First-principles data

## amorphous mixed oxide of indium, gallium and zinc in the atomic proportions 3:1:1, O atom (bonded to 1 In and 2 Ga at 1.84 to 2.22 Å), defect-free, quenched sample 8
DFT-r2SCAN results
remark: such values missed their lab check; a learned potential made the glass
C_Q(¹⁷O): 4.51 MHz
asymmetry parameter of the nuclear quadrupole interaction: 0.60

## the aqueous cleavage of the Si-Ge bond of Si(OH)2F-GeH3 (a cluster model of SiGe) by HF, 3 further explicit waters, etchant at 1 mol/L, associative path
ωB97M-V/SMD//B3LYP-D4 results
remark: this method missed its lab check; the change with temperature is unreliable; ωB97M-V's barriers for Ge and SiGe are far above those from measured etch rates
Gibbs free energy barrier at 80 °C (largest rise from the reactants or any preceding minimum): 67.2 kJ/mol
decadic logarithm of the Eyring–Polanyi rate per bond in s⁻¹ at 80 °C with etchant at 1 mol dm⁻³: 2.9